Computed values

| Formula | System | Functional | Remark | Result |
|---|---|---|---|---|
| gaseous ZrCl(OMe)3⁻ | doublet, anion of: chlorotrimethoxozirconium | ωB97X-D3(BJ) | the ion is at best metastable | Hirshfeld partial charge on zirconium 0.48 e; Hirshfeld partial charge on chlorine -0.40 e; Hirshfeld q(OMe) per ligand -0.37 e; Hirshfeld spin population ρ$_{spin}$(Zr) 0.88; Hirshfeld spin population ρ$_{spin}$(Cl) 0.03; ρ$_{spin}$(Hirshfeld) per OMe ligand 0.03 |
| gaseous ZrCl(NH2)2 | name: diamidochlorozirconium | ωB97X-D3(BJ) | - | Hirshfeld partial charge on zirconium 0.58 e; Hirshfeld partial charge on chlorine -0.26 e; Hirshfeld charge on each NH2 ligand -0.16 e; Hirshfeld spin population ρ$_{spin}$(Zr) 0.96; Hirshfeld spin population ρ$_{spin}$(Cl) 0.02; Hirshfeld spin on each NH2 group 0.01 |
| gaseous ZrHF3⁺ | doublet, cation of: trifluorohydridozirconium | ωB97X-D3(BJ) | - | Hirshfeld partial charge on zirconium 1.33 e; Hirshfeld partial charge on hydrogen 0.21 e; Hirshfeld charge on each F atom -0.18 e; Hirshfeld spin population ρ$_{spin}$(Zr) 0.23; Hirshfeld spin population ρ$_{spin}$(H) 0.77; Hirshfeld spin population ρ$_{spin}$ of each F 0.00 |
| gaseous Zr(MeCp)2Me⁻ | singlet, anion of: methylbis(methylcyclopentadienyl)zirconium | ωB97X-D3(BJ) | a ground state's spin is unsure | Hirshfeld partial charge on zirconium 0.28 e; Hirshfeld charge on each methylcyclopentadienyl ligand -0.46 e; total Hirshfeld charge of the methyl group -0.36 e |
| gaseous ZrCl4(C2H4) | name: tetrachloro(ethylene)zirconium | ωB97X-D3(BJ) | - | Hirshfeld partial charge on zirconium 0.59 e; Hirshfeld charge on each Cl atom -0.17 e; Hirshfeld group charge of the ethene (C2H4) moiety 0.10 e |
| gaseous ZrHF | name: fluorohydridozirconium | ωB97X-D3(BJ) | - | Hirshfeld partial charge on zirconium 0.49 e; Hirshfeld partial charge on hydrogen -0.21 e; Hirshfeld partial charge on fluorine -0.28 e; Hirshfeld spin population ρ$_{spin}$(Zr) 1.96; Hirshfeld spin population ρ$_{spin}$(H) 0.02; Hirshfeld spin population ρ$_{spin}$(F) 0.02 |
| gaseous ZrCl3 | name: zirconium trichloride | ωB97X-D3(BJ) | - | Hirshfeld partial charge on zirconium 0.58 e; Hirshfeld charge on each Cl atom -0.19 e; Hirshfeld spin population ρ$_{spin}$(Zr) 0.96; Hirshfeld spin population ρ$_{spin}$ of each Cl 0.01 |
| gaseous Zr(NH2)3(NMe2)⁻ | doublet, anion of: triamido(dimethylamido)zirconium | ωB97X-D3(BJ) | more diffuse functions might bind the anion more; the ion is at best metastable | Hirshfeld partial charge on zirconium 0.42 e; lowest net charge (Hirshfeld) on an individual amido ligand -0.36 e; maximum Hirshfeld charge among the amido ligands -0.31 e; q$_{Hirshfeld}$(NMe2) -0.43 e; Hirshfeld spin population ρ$_{spin}$(Zr) 0.75; lowest integrated Hirshfeld spin density on an amido (NH2) ligand 0.03 |
| gaseous ZrCl2(OH)2⁻ | doublet, anion of: dichlorodihydroxozirconium | ωB97X-D3(BJ) | - | Hirshfeld partial charge on zirconium 0.40 e; Hirshfeld charge on each Cl atom -0.41 e; Hirshfeld partial charge of each hydroxide ligand -0.29 e; Hirshfeld spin population ρ$_{spin}$(Zr) 0.87; Hirshfeld spin population ρ$_{spin}$ of each Cl 0.04; Hirshfeld spin population on each OH ligand 0.02 |
| gaseous ZrCl2⁺ | doublet, cation of: zirconium dichloride | ωB97X-D3(BJ) | - | Hirshfeld partial charge on zirconium 1.07 e; Hirshfeld charge on each Cl atom -0.04 e; Hirshfeld spin population ρ$_{spin}$(Zr) 0.98; Hirshfeld spin population ρ$_{spin}$ of each Cl 0.01 |
| gaseous ZrF(NMe2)⁻ | doublet, anion of: (dimethylamido)fluorozirconium | ωB97X-D3(BJ) | - | Hirshfeld partial charge on zirconium -0.23 e; Hirshfeld partial charge on fluorine -0.36 e; q$_{Hirshfeld}$(NMe2) -0.41 e; Hirshfeld spin population ρ$_{spin}$(Zr) 0.98; Hirshfeld spin population ρ$_{spin}$(F) 0.01; Hirshfeld spin pop. on NMe2 0.01 |
| gaseous ZrEtCl2 | name: dichloro(ethyl)zirconium | ωB97X-D3(BJ) | - | Hirshfeld partial charge on zirconium 0.53 e; Hirshfeld charge on the ethyl group -0.08 e; Hirshfeld charge on each Cl atom -0.23 e; Hirshfeld spin population ρ$_{spin}$(Zr) 0.88; Hirshfeld spin population of the C2H5 ligand 0.10; Hirshfeld spin population ρ$_{spin}$ of each Cl 0.01 |